First-principles data

- Al₄Sb₃As (space group #38), +0.8% biaxial strain in the (001) plane: PET-OMAD-S (machine-learned potential) energy relative to the unstrained structure 0.880 meV atom⁻¹, average of the two in-plane principal stresses (tension taken as positive) 0.639 GPa
- Bi₄P₂Te₅Se (space group #156), +1% biaxial strain in the (10-10) plane: optB88-vdW energy relative to the unstrained structure 1.248 meV atom⁻¹, average of the two in-plane principal stresses (tension taken as positive) 0.631 GPa
- Co4Ag (space group C2), +6.75% shear strain between [100] and [010]: EAM (force field) energy relative to the unstrained structure 8.321 meV atom⁻¹, shearing stress (τ) 3.072 GPa
- GeSi4C (space group P3m1), +2% biaxial strain in the (0001) plane: DFT (PBEsol) (remark: doubtful) energy relative to the unstrained structure 7.694 meV atom⁻¹
- GeSi2O6 (space group C2), +1.2% biaxial strain in the (010) plane: DFT (LDA) energy relative to the unstrained structure 1.333 meV atom⁻¹, average of the two in-plane principal stresses (tension taken as positive) 1.445 GPa
- MgAg₂ (space group #71), -2.25% uniaxial strain along [001], other dimensions held: PET-MAD-S 1.6 (machine-learned potential) energy relative to the unstrained structure 3.127 meV atom⁻¹, axial stress under uniaxial loading (tensile positive) -2.625 GPa
- GeSi5N8 (space group R-3m), -0.75% biaxial strain in the (0001) plane: PET-OMat-S+D3(BJ) (machine-learned potential) energy relative to the unstrained structure 2.407 meV atom⁻¹, average of the two in-plane principal stresses (tension taken as positive) -6.120 GPa
- brookite TiO₂ (space group #61), -1.5% uniaxial strain along [010], other dimensions held: Buckingham (force field) energy relative to the unstrained structure 1.966 meV atom⁻¹, axial stress under uniaxial loading (tensile positive) -4.002 GPa
- ThGa2 (space group I41/amd), +1.6% biaxial strain in the (001) plane: DFT (PBEsol) energy relative to the unstrained structure 6.219 meV atom⁻¹, average of the two in-plane principal stresses (tension taken as positive) 2.860 GPa
- As₂O₅ (space group #43), -1.2% biaxial strain in the (100) plane: MACE-MPA-0 (machine-learned potential) energy relative to the unstrained structure 0.584 meV atom⁻¹, average of the two in-plane principal stresses (tension taken as positive) -0.474 GPa
- AlBN₂ (space group #156), -2.4% biaxial strain in the (0001) plane: hybrid DFT (HSE06) (remark: doubtful: it includes the strain energy of another functional's geometry) energy relative to the unstrained structure 5.591 meV atom⁻¹
- Zr₂GeSiS₂ (space group #115), +1.6% biaxial strain in the (001) plane: PET-OMat-S (machine-learned potential) energy relative to the unstrained structure 7.098 meV atom⁻¹, average of the two in-plane principal stresses (tension taken as positive) 4.013 GPa
- Zn₄SSe₂Te (space group #25), +2% uniaxial strain along [100], other dimensions held: Stillinger-Weber (force field) energy relative to the unstrained structure 3.981 meV atom⁻¹, axial stress under uniaxial loading (tensile positive) 2.657 GPa
- Ba₂SrTi₃O₉ (space group #99), +1.6% biaxial strain in the (001) plane: rigid-ion Morse (force field) (remark: doubtful) energy relative to the unstrained structure 4.262 meV atom⁻¹, average of the two in-plane principal stresses (tension taken as positive) 3.317 GPa
- clausthalite (PbSe), -0.8% biaxial strain in the (001) plane: PET-OMat-S (machine-learned potential) energy relative to the unstrained structure 1.408 meV atom⁻¹, average of the two in-plane principal stresses (tension taken as positive) -0.960 GPa
- Cd2ZnTe3 (space group P3m1), -3.6% biaxial strain in the (0001) plane: PET-OMat-S (machine-learned potential) energy relative to the unstrained structure 20.31 meV atom⁻¹, average of the two in-plane principal stresses (tension taken as positive) -2.744 GPa
- MgGeN₂ (space group #156), +1.5% uniaxial strain along [0001]: TPSS energy relative to the unstrained structure 0.966 meV atom⁻¹, axial stress under uniaxial loading (tensile positive) 3.779 GPa
- Al₅GaP₆ (space group #157), -0.8% biaxial strain in the (0001) plane: DFT (PBE) energy relative to the unstrained structure 1.567 meV atom⁻¹, average of the two in-plane principal stresses (tension taken as positive) -1.522 GPa
- BaCuGaP₂ (space group #119), +0.5% uniaxial strain along [100]: SevenNet-0 (machine-learned potential) energy relative to the unstrained structure 0.112 meV atom⁻¹, axial stress under uniaxial loading (tensile positive) 0.344 GPa
- LaCeO₃ (space group #156), +1.6% biaxial strain in the (0001) plane: CHGNet 0.3.0 (machine-learned potential) energy relative to the unstrained structure 4.159 meV atom⁻¹, average of the two in-plane principal stresses (tension taken as positive) 2.570 GPa
- Ti2Si2N4SO (space group Cm), -1.5% biaxial strain in the (001) plane: DFT (PBE) energy relative to the unstrained structure 6.043 meV atom⁻¹, average of the two in-plane principal stresses (tension taken as positive) -4.636 GPa
- HgZnTe₂ (space group #115), +3% biaxial strain in the (110) plane, other dimensions held: Stillinger-Weber (force field) energy relative to the unstrained structure 17.30 meV atom⁻¹, average of the two in-plane principal stresses (tension taken as positive) 2.876 GPa
- InAlO3 (space group R3c), +1.5% biaxial strain in the (0001) plane: DFT (PBEsol) energy relative to the unstrained structure 6.147 meV atom⁻¹, average of the two in-plane principal stresses (tension taken as positive) 6.612 GPa
- Mg₁₀TlIn (space group #5), -2.4% biaxial strain in the (001) plane: DFT (PBEsol) (remark: doubtful) energy relative to the unstrained structure 6.245 meV atom⁻¹